formula; space group; case; theory; remark; result
corundum (Al2O3); -; Ni_{i}, charge +2, spin 1, about S6 symmetry, nucleus: Al with 6 O at 1.81 to 2.08 Å, 2.83 Å from the atom with the most spin, mean of 6 alike; r2SCAN on HSE06 geometries; the isotropic part lacks core polarization; "isotropic ²⁷Al hyperfine coupling a -1.13 MHz; axial ²⁷Al hyperfine coupling b (A∥ = a + 2b) 0.75 MHz"
C; Fd-3m, #227; Cd_{C}, charge 0, spin 1, about C3v symmetry, nucleus: C with 4 C at 1.51 to 1.55 Å, 2.28 Å from the atom with the most spin, mean of 3 alike; DD-PBE0 on HSE06 geometries; -; "isotropic ¹³C hyperfine coupling a 12.2 MHz; axial ¹³C hyperfine coupling b (A∥ = a + 2b) 1.93 MHz; net spin on the atom (in its Voronoi cell) 0.028 electrons"
interstitial H in a stack of monoclinic HfO2(010) between TiN(001) electrodes with 3.7 more O per nm²; -; 4.5 Å from the electrode's outer plane at interface 1, in the monoclinic HfO2, 9.4×10¹³ per cm²; DFT-HSE06; one site in one model; "number of Bader electrons that the electrode gains from the defect 0.55; length of the H atom's shortest bond, to O 0.970 Å; Bader charge of the H atom 0.62 e"
gaseous W(CO)4(SMe2); -; name: tetracarbonyl(dimethyl sulfide)tungsten; G0W0@ωB97X-D3(BJ)//ωB97X-D3(BJ); not checked against measurements; "binding energy of occupied level 13 (counted from the highest, with levels of like energy grouped) 15.3 eV; binding energy of occupied level 14 (counted from the highest, with levels of like energy grouped) 15.7 eV; binding energy of occupied level 15 (counted from the highest, with levels of like energy grouped) 15.7 eV; binding energy of occupied level 16 (counted from the highest, with levels of like energy grouped) 16.3 eV; binding energy of occupied level 17 (counted from the highest, with levels of like energy grouped) 16.4 eV; binding energy of occupied level 18 (counted from the highest, with levels of like energy grouped) 17.7 eV"